According to r²SCAN, Ba₂AgTeO₆ (space group I4/m) has a largest local moment of 0.41 Bohr magnetons, a μ_0M of 0.00 T and an energetic preference for ferromagnetism over the lowest-lying alternative ordering of -10 meV per magnetic atom.